Simulation summary

Crystal & Symmetry & System & Method & Remark & Result \\
\hline
Fe₂PtPd & Pmmm & - & RPBE & - & density of states N(E) averaged over approximately EF ± 0.2 eV 0.722 states/eV per atom; avg. Fermi velocity vF 4.134 10⁵ m/s; spin polarization near EF -56.25 %; maximum local spin moment 3.053 μB \\
WMoSe₃Te & P3m1 & -2.25% uniaxial strain parallel to [1-100] & PET-OMat-S+D3(BJ) (machine-learned potential) & - & total energy per atom referenced to zero strain 5.308 meV atom⁻¹; σ_uniaxial (tensile > 0) -3.643 GPa \\
boron suboxide & R-3m & -1.6% uniaxial strain parallel to [1-100] & r²SCAN+rVV10 & - & total energy per atom referenced to zero strain 3.553 meV atom⁻¹; σ_uniaxial (tensile > 0) -9.454 GPa \\
Mg₄Cd₃O₇ & R-3m & - & SevenNet-l3i5 (machine-learned potential) & without LO-TO splitting & ω_max(Γ) 577 1/cm \\